DFT results

Task: estimate the DFT-r2SCAN result for a neutral N vacancy in CaBe2N2 (space group I4/mcm) (N-rich).
Answer: formation energy 5.32 eV

Task: estimate the r²SCAN, against HSE06's band edges result for substitutional vanadium on the titanium site in Mg1 N2 Ti1 (space group R-3m).
Answer: defect's donor level, below the conduction-band bottom 0.25 eV, defect's acceptor level, above the valence-band top 1.12 eV and defect's deepest level, from the nearer band edge 0.25 eV

Task: estimate the RPBE result for the (001) surface plane of Co1 Fe2 Sn3 (space group Cmmm).
Answer: adsorption energy of O by RPBE 0.004 eV

Q: What does DFT-r2SCAN give for Mn3 Ni1 (space group P63/mmc)?
A: The energy of the cheapest swap of two unlike atoms is 0.56 eV.

Q: What does r²SCAN+rVV10 give for Ba4 In2 O1 (space group I41/amd)?
A: The elongation of the equilibrium shape is 1.11, the flatness of the equilibrium shape is 1, the share of the equilibrium shape on its main form of face is 38 %, the mean surface energy of the equilibrium shape is 0.619 J/m², the formation energy of a 5 nm particle is -1.033 eV per atom and the sphericity of the equilibrium shape is 0.96.

Task: estimate the DFT-r2SCAN result for the (130) surface of Mn5Co3 (space group Cmmm).
Answer: surface energy 2.34 J/m²

Task: estimate the DFT-HSE06 result for La17 O36 Sc6 Sr1 (space group P1) (remark: the magnetic order is undecided).
Answer: net magnetic moment 0.02 μB per atom

Q: What does the RPA on parting layers (on PBEsol's orbitals, with r²SCAN+rVV10's spacing and relaxation) give for LiAuI4 (space group P21/c)?
A: The exfoliation energy by the RPA is 11.5 meV/Å².

Q: What does DFT-r2SCAN give for TeS4O14 (space group P21/c)?
A: The shear modulus is 11 GPa and the Young's modulus is 25 GPa.

Task: estimate the r²SCAN+rVV10 result for O1 Pb1 (space group Cmcm).
Answer: density 9.70 g/cm³, energy above competing phases 53 meV/atom and cohesive energy 4.19 eV/atom
Measurements on O1 Pb1 (litharge, P4/nmm) find a density of 9.14 g/cm³. Measurements on O1 Pb1 (phase not stated) find a cohesive energy of 661.5 kJ/mol (298.15 K, atomisation enthalpy at 298 K).

Task: estimate the DFT-HSE06 result for Ca2Si2As3P (space group C2).
Answer: volume 23.5 Å³ per atom

Task: estimate the DFT-r2SCAN result for ThRh2Si2 (space group I4/mmm).
Answer: bulk modulus 177 GPa

Q: What does DFT-HSE06 give for wurtz-stannite Ag2CdSiS4?
A: The energy of the cheapest swap of two unlike atoms is 0.24 eV.

Q: What does DFT-r2SCAN give for Sc3ZrO (space group Cm)?
A: The elongation of the equilibrium shape is 1.05, the flatness of the equilibrium shape is 1.02, the mean surface energy of the equilibrium shape is 1.394 J/m², the formation energy of a 5 nm particle is -1.044 eV per atom and the sphericity of the equilibrium shape is 0.94.

Task: estimate the DFT-r2SCAN result for Hf1 Mo1 Ni6 (space group Pmm2).
Answer: volume 12.1 Å³ per atom

Task: estimate the DFT-r2SCAN result for the point defect He(i) in Hf3 N4 Zr2 (space group C2/m).
Answer: binding energy of one added He atom -2.92 eV, volume that one added He atom takes up 4.8 Å³ and change of the cell's net moment with one He atom added 0.00 μB